Simulation summary

one C atom on free-standing monolayer 1H-WS2 with one S vacancy in the upper face, where it lands from above by r2SCAN+rVV10 => height above the sheet's mid-plane 0.87 Å, Bader effective charge of C -0.98 e, magnetic moment in the PAW sphere of C 0.00 μB, minimum C(guest)–W(sheet) distance 2.02 Å, maximum displacement d_max of any atom in the sheet 0.06 Å, net spin magnetisation 0.00 μB
one titanium atom on an unsupported 1T-phase TiS2 monolayer with one sulfur vacancy on the upper side, deposited from above, final relaxed position by r2SCAN+rVV10 (remark: this method missed its lab check) => vertical displacement from the sheet midplane, upward positive 1.33 Å
one Mo atom on free-standing monolayer 1T-PtS2 with one S vacancy in the upper face, at the transition state for passing through by r2SCAN+rVV10 => vertical displacement from the sheet midplane, upward positive 0.21 Å, QB(Mo) 1.34 e, Hirshfeld moment on Mo 0.18 μB, M_tot 0 μB, shortest molybdenum–sulfur distance 2.25 Å, shortest molybdenum–platinum distance 2.44 Å
one chromium atom on an unsupported 1H-phase MoS2 monolayer with one sulfur vacancy on the upper side, as-landed position, atom supplied from below by r2SCAN+rVV10 (remark: this method missed its lab check) => vertical displacement from the sheet midplane, upward positive -2.94 Å
Mo/GaSe monolayer with one upper-face Se monovacancy (one Mo atom, no substrate), at the top of the penetration barrier by r2SCAN+rVV10 (remark: the top is a crossing of two electronic states) => vertical displacement from the sheet midplane, upward positive -3.65 Å, QB(Mo) 0.73 e, shortest molybdenum–selenium distance 2.51 Å, shortest molybdenum–gallium distance 2.57 Å, energy cost of deforming the sheet 1.38 eV
one Au atom on a free-standing 1H-WS2 sheet with a WS3 vacancy complex cut from the top side, three S neighbours of the missing W being absent, as-landed position, atom supplied from below by r2SCAN+rVV10 (remark: this method missed its lab check) => vertical displacement from the sheet midplane, upward positive -2.00 Å
Mg/InSe monolayer with one upper-face Se monovacancy (one Mg atom, no substrate), at the top of the penetration barrier by r2SCAN+rVV10 => vertical displacement from the sheet midplane, upward positive -0.42 Å, QB(Mg) 1.57 e, Hirshfeld moment on Mg 0.00 μB, M_tot 0 μB, shortest magnesium–selenium distance 2.69 Å, shortest magnesium–indium distance 2.70 Å
single Rh atom on free-standing ML h-BN with an N-rich 5-7 tilt grain boundary (N-N bonds, misorientation 21.8°), deposited from above, final relaxed position by r2SCAN+rVV10 (remark: this method missed its lab check) => vertical displacement from the sheet midplane, upward positive 1.96 Å
one Ta atom on free-standing monolayer 1T-ZrS2 with one S vacancy in the upper face, at the transition state for passing through by r2SCAN+rVV10 => vertical displacement from the sheet midplane, upward positive 1.02 Å, QB(Ta) 1.23 e, Hirshfeld moment on Ta 0.42 μB, M_tot 1 μB, shortest tantalum–sulfur distance 2.39 Å, shortest tantalum–zirconium distance 2.86 Å
single Ni atom on freestanding monolayer 1H-WS2 with an O_S substitutional defect in the upper face, at the top of the penetration barrier by r2SCAN+rVV10 => vertical displacement from the sheet midplane, upward positive -0.02 Å, QB(Ni) 0.17 e, Hirshfeld moment on Ni 0.00 μB, M_tot 0 μB, shortest nickel–tungsten distance 2.17 Å, shortest nickel–sulfur distance 2.38 Å
single Pt atom on freestanding monolayer h-BN with one N vacancy, as-landed position, atom supplied from below by r2SCAN+rVV10 (remark: this method missed its lab check) => vertical displacement from the sheet midplane, upward positive -1.51 Å
one Ru atom on free-standing monolayer 1H-WSe2 with two neighbouring Se vacancies in the upper face, where it lands from above by r2SCAN+rVV10 (remark: this method missed its lab check) => vertical displacement from the sheet midplane, upward positive 1.85 Å